Simulation summary

Crystal, Symmetry, System, Method, Remark, Result, measured
V2TaMoP4, "P-6m2, #187", -, PW91, -, computed band gap 0.00 eV, -
GaAlNP, R3m, -, GGA-PBEsol, doubtful: it includes the strain energy of another functional's geometry, formation energy from the elements -0.31 eV per atom, -
2H-indium(III) arsenide, -, -, GGA-PBE, -, Hill shear modulus 24.35 GPa; E_Hill 62.53 GPa; second-order elastic constant C11 83.29 GPa; second-order elastic constant C12 35.26 GPa; second-order elastic constant C13 25.09 GPa; second-order elastic constant C33 97.26 GPa, "InAs (F-43m): shear modulus = 28 GPa, Young's modulus = 76 GPa (polycrystal)"
ordered Ge0.2Si0.8, "R3m, #160", under +1.12% shear between [11-20] and [1-100], PET-OMat-S (machine-learned potential), -, ΔE vs. the undeformed cell 0.547 meV/atom; shearing stress 0.718 GPa, -
Mn6O, "P-31m, #162", -, CHGNet 0.3.0 (machine-learned potential), doubtful: it relaxed to a cell whose proportions differ from the given one's by over 8%, lowest zone-centre optic mode frequency (negative when imaginary) 24.09 1/cm, -
WReS2Se2, "Pm, #6", -, DFT-LDA, -, electronic DOS in a window of about ±0.4 eV centered on the Fermi energy 0.392 states/eV per atom, -
Ba2ZrTiO6, "Amm2, #38", under +3.38% shear between [010] and [100], GGA-PBE, -, computed E_g^dir 3.017 eV, -
ordered In0.5Al0.5N, "P3m1, #156", -, GGA-PBEsol, -, computed band gap 0.54 eV, "In0.5Al0.5N (alloy, wurtzite, P63mc): optical gap = 2.56 eV (film, sputtered on sapphire, degenerate n-type 10^20-10^21 cm-3, Burstein-Moss shifted)"